First-principles data

compound, symmetry, system, functional, remark, result
Sb2S2Se, R-3m, -, r²SCAN+D3(BJ), -, compression modulus 37 GPa
Cu2MoTe4, I-42m, -, r²SCAN+rVV10, doubtful, electron effective mass 0.72 m_0
MgPb3Sn2Te6, P3m1, -, PBEsol, -, "theoretical direct gap Eg,dir 0.331 eV"
Hg2ZnSb2, P3m1, biaxially strained by -0.5% in the (0001) plane, PET-OMAD-S (machine-learned potential), -, energy difference ΔE with respect to the unstrained lattice 0.245 meV atom⁻¹; average in-plane stress (σxx + σyy)/2 (tensile > 0) -0.313 GPa